Relaxed structures from a DFT study of Co(CH2CHCH2)(CO)3 adsorbed on Co/Si-terminated CoSi(100) precovered with 14.1 Si per nm²

They can include metastable forms and reference structures, such as a clean host or a free molecule. Learned potentials proposed many of the starting structures, and made any amorphous part.

A slab (C6Co65H5O3Si86), relaxed in rev-vdW-DF2 with the first 64 atoms held:
165
Lattice="12.4992 0 0 0 12.4992 0 0 0 30" pbc="T T F"
Co 0 2.219 6
Co 6.25 2.219 6
Co 3.125 5.344 6
Co 9.374 5.344 6
Co 0 8.469 6
Co 6.25 8.469 6
Co 3.125 11.594 6
Co 9.374 11.594 6
Si 0.983 0 6.055
Si 7.232 0 6.055
Si 4.107 3.125 6.055
Si 10.357 3.125 6.055
Si 0.983 6.25 6.055
Si 7.232 6.25 6.055
Si 4.107 9.374 6.055
Si 10.357 9.374 6.055
Si 4.687 0.58 6.874
Si 10.937 0.58 6.874
Co 2.468 1.562 6.929
Co 8.718 1.562 6.929
Si 1.562 3.704 6.874
Si 7.812 3.704 6.874
Co 5.593 4.687 6.929
Co 11.842 4.687 6.929
Si 4.687 6.829 6.874
Si 10.937 6.829 6.874
Co 2.468 7.812 6.929
Co 8.718 7.812 6.929
Si 1.562 9.954 6.874
Si 7.812 9.954 6.874
Co 5.593 10.937 6.929
Co 11.842 10.937 6.929
Co 4.687 2.468 8.21
Co 10.937 2.468 8.21
Co 1.562 5.593 8.21
Co 7.812 5.593 8.21
Co 4.687 8.718 8.21
Co 10.937 8.718 8.21
Co 1.562 11.842 8.21
Co 7.812 11.842 8.21
Si 0.58 1.562 8.264
Si 6.829 1.562 8.264
Si 3.704 4.687 8.264
Si 9.954 4.687 8.264
Si 0.58 7.812 8.264
Si 6.829 7.812 8.264
Si 3.704 10.937 8.264
Si 9.954 10.937 8.264
Co 5.344 0 9.139
Co 11.594 0 9.139
Si 3.125 0.983 9.084
Si 9.374 0.983 9.084
Co 2.219 3.125 9.139
Co 8.469 3.125 9.139
Si 0 4.107 9.084
Si 6.25 4.107 9.084
Co 5.344 6.25 9.139
Co 11.594 6.25 9.139
Si 3.125 7.232 9.084
Si 9.374 7.232 9.084
Co 2.219 9.374 9.139
Co 8.469 9.374 9.139
Si 0 10.357 9.084
Si 6.25 10.357 9.084
Co 0.013 2.219 10.433
Co 6.264 2.213 10.433
Co 3.105 5.334 10.43
Co 9.39 5.338 10.441
Co 0.015 8.46 10.426
Co 6.247 8.466 10.416
Co 3.115 11.58 10.433
Co 9.397 11.604 10.437
Si 7.251 0.009 10.476
Si 4.111 3.117 10.466
Si 10.37 3.152 10.493
Si 0.956 6.237 10.509
Si 7.252 6.247 10.479
Si 4.103 9.366 10.466
Si 10.372 9.392 10.478
Si 0.972 12.491 10.499
Si 4.695 0.574 11.257
Si 10.965 0.58 11.303
Co 2.475 1.555 11.34
Co 8.723 1.597 11.323
Si 1.554 3.695 11.304
Si 7.825 3.739 11.287
Co 5.597 4.691 11.332
Si 4.688 6.817 11.268
Si 10.935 6.814 11.322
Co 2.455 7.804 11.343
Co 8.722 7.827 11.319
Si 1.555 9.939 11.3
Si 7.829 9.985 11.254
Co 5.596 10.956 11.329
Co 11.835 4.693 11.421
Co 11.851 10.942 11.389
Co 4.72 2.366 12.626
Co 10.949 2.458 12.63
Si 3.683 4.675 12.631
Co 4.696 8.64 12.617
Co 10.947 8.706 12.593
Si 3.69 10.922 12.647
Si 6.845 1.506 12.747
Si 0.592 1.625 12.745
Co 1.514 5.524 12.712
Co 7.844 5.632 12.695
Si 6.829 7.826 12.667
Co 1.536 11.777 12.693
Co 7.85 11.854 12.665
Si 0.57 7.855 12.76
Si 10.01 10.929 12.841
Si 9.988 4.692 12.889
Si 3.092 0.83 13.442
Si 9.379 0.94 13.398
Si 6.285 3.991 13.427
Si 3.06 7.084 13.434
Si 6.272 10.245 13.404
Si 9.357 7.277 13.511
Co 8.376 9.41 13.472
Co 2.324 3.066 13.57
Co 8.382 3.122 13.557
Co 2.325 9.314 13.596
Si 12.482 10.203 13.621
Co 11.604 0.052 13.681
Si 12.467 3.946 13.68
Co 5.315 6.201 13.704
Co 11.554 6.304 13.742
Co 5.333 12.391 13.752
Si 1.07 6.212 14.931
Si 7.27 6.401 14.934
Si 1.11 12.465 14.919
Si 4.778 1.838 14.961
Si 4.271 4.282 14.979
Si 4.728 8.031 15.003
Si 4.27 10.479 15.002
Si 8.36 10.91 15.14
Si 10.867 1.376 15.444
Si 8.477 4.416 15.433
Si 8.454 1.908 15.543
Si 1.777 3.982 15.624
Si 10.781 7.58 15.616
Si 8.485 8.364 15.637
Si 10.617 11.548 15.644
Si 6.783 0.192 15.653
Si 2.491 1.724 15.737
Si 10.704 5.249 15.708
Si 1.733 10.231 15.653
Si 2.438 7.971 15.753
Si 11.933 9.652 15.971
Si 12.02 3.37 16.13
C 6.681 4.306 17.47
C 6.333 0.265 17.553
O 5.809 5.059 17.599
H 5.321 2.194 17.713
H 5.367 12.234 17.673
Co 7.95 3.09 17.791
C 9.125 1.77 18.018
C 6.182 1.642 18.107
H 7.101 12.187 18.095
O 9.8 0.941 18.464
C 8.89 4.218 18.792
C 6.764 2.138 19.279
O 9.494 4.937 19.457
H 6.28 2.959 19.811
H 7.385 1.485 19.896
